With transition-state theory on r2SCAN+rVV10, we obtain for the reaction O-H* + VOCl3 → O-VCl3(OH)* (addition across a double bond) on alpha-cristobalite SiO₂ (101) surface, single silanol coverage 4.9 /nm² (1.63 nm² supercell) (remark: not checked against measurements; a lower path may exist) a base-10 logarithm of the rate constant (s⁻¹) at 300 °C, with the adsorbed state as the initial state of 3.7 and a base-10 logarithm of the rate constant (s⁻¹) at 400 °C, with the adsorbed state as the initial state of 4.9.
Calculations on the reaction NH3(g) → NH2* + H* (dissociative adsorption) at the two atoms of one dimer (bare Ge and bare Ge) on Ge(001)-(2×1) with all other surface sites capped by Cl (2.56 nm² supercell) with transition-state theory on r2SCAN+rVV10 (remark: this method missed its lab check on barriers) yield a base-10 logarithm of the rate constant (s⁻¹) at 300 °C, with the adsorbed state as the initial state of -0.5, a base-10 logarithm of the rate constant (s⁻¹) at 400 °C, with the adsorbed state as the initial state of 1.5 and a base-10 logarithm of the rate constant (s⁻¹) at 500 °C, with the adsorbed state as the initial state of 3.0.
Calculations on the etch step (*N)3Si(NH2) + HCl(g) → (*N)3SiCl + NH3(g) (HCl replacing NH2) on β-Si₃N₄(10-10) with surface group densities of 4.5 nm⁻² for NH₂ and 4.5 nm⁻² for NH (cell area 1.32 nm²) with transition-state theory on HSE06-D3(BJ)//r2SCAN+rVV10 with a CCSD(T) cluster correction (remark: r2SCAN+rVV10 missed its lab check on barriers; a higher saddle may lie on the way; a lower path may exist; a proton is already shared or passed in the adsorbed state; the saddle covers only a later part of the step) yield a log10 of the forward rate constant (s⁻¹) at 25 °C, starting from the adsorbed reactant of -12.2, a log10 of the forward rate constant (s⁻¹) at 250 °C, starting from the adsorbed reactant of -1.6 and a log10 of the forward rate constant (s⁻¹) at 600 °C, starting from the adsorbed reactant of 4.1.
With transition-state theory on rev-vdW-DF2//r2SCAN+rVV10, we obtain for the reaction O-H* + Sb(OEt)3 → O-Sb(OEt)2* + EtOH (first ligand exchange) on hydroxylated monoclinic HfO2(-111), with 2.3 terminal OH and 2.3 bridging OH per nm² (1.31 nm² cell) (remark: r2SCAN+rVV10 missed its lab check on barriers; crowded by its periodic images; other bonds change too; the products lie above the transition state; the saddle may be that of another motion) a base-10 logarithm of the rate constant (s⁻¹) at 100 °C, with the adsorbed state as the initial state of 6.2, a base-10 logarithm of the rate constant (s⁻¹) at 200 °C, with the adsorbed state as the initial state of 7.8, a base-10 logarithm of the rate constant (s⁻¹) at 300 °C, with the adsorbed state as the initial state of 8.8 and a base-10 logarithm of the rate constant (s⁻¹) at 400 °C, with the adsorbed state as the initial state of 9.6.
Calculations on the reaction Co(CO)3(NO) → Co(CO)2(NO)* + CO (neutral ligand's displacement) on α-Al₂O₃(0001), hydroxylated, 15.3 bridging OH groups/nm² (1.37 nm² supercell) with transition-state theory on r2SCAN+rVV10 (remark: not checked against measurements) yield a base-10 logarithm of the rate constant (s⁻¹) at 300 °C, with the adsorbed state as the initial state of 1.3 and a base-10 logarithm of the rate constant (s⁻¹) at 400 °C, with the adsorbed state as the initial state of 3.1.
Calculations on the etch step (*Si)3SiBr + H2O(g) → (*Si)2SiBr(OH) + *SiH (H2O breaking the Si-Si back bond) on Br-Si(111) surface with each top Si atom singly terminated (cell area 1.15 nm²) with transition-state theory on r2SCAN+rVV10 (remark: this method missed its lab check on barriers; a higher saddle may lie on the way) yield a log10 of the forward rate constant (s⁻¹) at 25 °C, starting from the adsorbed reactant of -35.4 and a log10 of the forward rate constant (s⁻¹) at 250 °C, starting from the adsorbed reactant of -16.2.
With transition-state theory on ωB97M-V//r2SCAN+rVV10, we obtain for the reaction O-SnCl3* + H2O → O-SnCl2(OH)* + HCl (co-reactant's ligand exchange; following O-H* + SnCl4 → O-SnCl3* + HCl; the grafted Sn is bonded to one O and one OH of the surface) on hydroxylated rutile SnO2(110), with 4.7 terminal OH and 4.7 bridging OH per nm² (1.29 nm² cell) (remark: r2SCAN+rVV10 missed its lab check on barriers; sensitive to the slab's thickness; the products lie above the transition state) a base-10 logarithm of the rate constant (s⁻¹) at 300 °C, with the adsorbed state as the initial state of 4.2 and a base-10 logarithm of the rate constant (s⁻¹) at 400 °C, with the adsorbed state as the initial state of 5.5.